compound  symmetry  theory  result
Ta2Fe3Pt  P63/mmc  DFT-r2SCAN  absolute value of the spin moment μS at the Fe site (SOC included) 2.67 μB
CuIr₂Gd₂  Immm, orthorhombic  DFT-r2SCAN  absolute value of the spin moment μS at the Gd site (SOC included) 7.04 μB; total spin moment (SOC included) 14.35 μB per formula unit
NpAgNaS₃  P2₁/m, monoclinic  DFT-r2SCAN  absolute value of the spin moment μS at the Np site (SOC included) 2.75 μB
CdPuF6  Fm-3m  DFT-r2SCAN  absolute value of the spin moment μS at the Pu site (SOC included) 3.40 μB
cubic WNiSr₂O₆  Fm-3m, cubic  r2SCAN+U  absolute value of the spin moment μS at the Ni site (SOC included) 1.71 μB
UY₂Na₃S₆  C2/m, monoclinic  DFT-r2SCAN  absolute value of the spin moment μS at the U site (SOC included) 2.42 μB
UK₂Br₄F₂  C2/m, monoclinic  r2SCAN+U  absolute value of the spin moment μS at the U site (SOC included) 1.50 μB; total spin moment (SOC included) 1.90 μB per formula unit
Co₅HfY₄  P4/mmm, tetragonal  DFT-r2SCAN  absolute value of the spin moment μS at the Y site (SOC included) 0.27 μB
AuFeI₄  I-4, tetragonal  r2SCAN+U+rVV10  absolute value of the spin moment μS at the Fe site (SOC included) 3.76 μB
Y4Sb2Te  I-42d  r2SCAN+rVV10  absolute value of the spin moment μS at the Y site (SOC included) 0.16 μB; total spin moment (SOC included) 1.46 μB per formula unit
SnFe₂Cl₆  C2/m, monoclinic  r2SCAN+U  absolute value of the spin moment μS at the Fe site (SOC included) 3.61 μB
PtRh₃Fe₄  Pmma, orthorhombic  DFT-r2SCAN  absolute value of the spin moment μS at the Fe site (SOC included) 3.41 μB; absolute value of the spin moment μS at the Pt site (SOC included) 0.50 μB; total spin moment (SOC included) 16.93 μB per formula unit
U₂Cs₃SCl₁₀  I4/mmm, tetragonal  r2SCAN+U  absolute value of the spin moment μS at the U site (SOC included) 1.37 μB; total spin moment (SOC included) 2.70 μB per formula unit
ULiK₂Te₄  P2/m, monoclinic  r2SCAN+rVV10  absolute value of the spin moment μS at the U site (SOC included) 1.54 μB
SnNi₄Mn₃  R-3m, rhombohedral  DFT-r2SCAN  absolute value of the spin moment μS at the Mn site (SOC included) 3.74 μB
Pt₅TiAs  P4/mmm, tetragonal  DFT-r2SCAN  absolute value of the spin moment μS at the Ti site (SOC included) 0.03 μB
TaNaRbCl₆  P-31c, trigonal  r2SCAN+rVV10  absolute value of the spin moment μS at the Ta site (SOC included) 0.54 μB; total spin moment (SOC included) 0.98 μB per formula unit
NpCeBa₂S₆  P2₁/c, monoclinic  r2SCAN+rVV10  absolute value of the spin moment μS at the Np site (SOC included) 2.71 μB; total spin moment (SOC included) 2.86 μB per formula unit
PuK₂CsF₆  R3, rhombohedral  r2SCAN+U  absolute value of the spin moment μS at the Pu site (SOC included) 4.22 μB; total spin moment (SOC included) 4.86 μB per formula unit
NpAg₂Ba₂S₅  C2/m, monoclinic  r2SCAN+rVV10  absolute value of the spin moment μS at the Np site (SOC included) 2.80 μB; total spin moment (SOC included) 2.87 μB per formula unit
Pt₂FeTi  P4/mmm, tetragonal  DFT-r2SCAN  absolute value of the spin moment μS at the Ti site (SOC included) 0.77 μB; absolute value of the spin moment μS at the Fe site (SOC included) 2.85 μB; total spin moment (SOC included) 1.98 μB per formula unit
RbTl2UI8  P-1  r2SCAN+U  absolute value of the spin moment μS at the U site (SOC included) 1.45 μB
Ir₁₂NiMn₃  P4/mmm, tetragonal  DFT-r2SCAN  absolute value of the spin moment μS at the Mn site (SOC included) 3.37 μB; absolute value of the spin moment μS at the Ni site (SOC included) 0.86 μB; total spin moment (SOC included) 0.61 μB per formula unit
La2MnPt4Si3  P-4m2  DFT-r2SCAN  absolute value of the spin moment μS at the Mn site (SOC included) 3.83 μB